rev-vdW-DF2//r2SCAN+rVV10 predicts that the reaction O-H* + Hf(NMe2)4 → O-Hf(NMe2)3* + HNMe2 (Hf(NMe2)4 = tetrakis(dimethylamido)hafnium) at a full inhibitor layer of (3-aminopropyl)triethoxysilane (bound by APTES + H* → SiC7H18NO2* + C2H6O; 1.7 per nm²) on amorphous HfO₂ surface with an OH density of 6.7 nm⁻² (1.19 nm² periodic slab model) (remark: not checked against measurements; one patch of a glass that a learned potential made) has a final-state energy with products adsorbed, relative to reactants at infinite separation of 0.30 eV.